First-principles data

GGA-PBE predicts that the (100) GaNi2Sb surface (space group Pmn21, orthorhombic) (3.7 Å film) (remark: doubtful: it includes the strain energy of another functional's geometry) has a surface formation energy of 0.8 J/m2.